Calculated properties

formula, system, theory, remark, "A_iso(115In) of the atom with the highest spin population, q = 0 [MHz]"
interstitial H near the interface of Al2O3 on cation-terminated In0.5Ga0.5As(001), "0.4 Å into the amorphous Al2O3 from interface 1, the upper cation-terminated (001) face of In0.5Ga0.5As against Al2O3, bonded to 1 O at charge +1, bonded to 1 In at charge -1", hybrid DFT (HSE06), "one site in one model; the H stays a proton, with its electrons on the stack's own atoms; a charge may be bound only by the small cell; this method missed its lab check", 5453.0